r2SCAN meta-GGA gives BaMg₂Zn₃ (Cmcm) an interband contribution to ε_2 at 0.5 eV of 73, an interband contribution to ε_2 at 0.75 eV of 50, an interband contribution to ε_2 at 1 eV of 41, an interband contribution to ε_2 at 1.25 eV of 37, an interband contribution to ε_2 at 1.5 eV of 31 and an interband contribution to ε_2 at 2 eV of 23.

r2SCAN+rVV10 gives cobalt ditelluride (P6₃mc) a N(E_F) including spin-orbit coupling of 0.46 per eV per atom.

r2SCAN meta-GGA predicts that In2Ga2Sn (P4/mbm) has a mean Bader charge on indium atoms of 0.22 e, a mean Bader charge on gallium atoms of -0.19 e and a mean Bader charge on tin atoms of -0.06 e.

r2SCAN meta-GGA predicts that Zr₃Pd₃Zn₂Al (Amm2) has an optical dielectric constant (real part, 633 nm) of -2.4 and an imaginary permittivity ε″ at 633 nm of 27.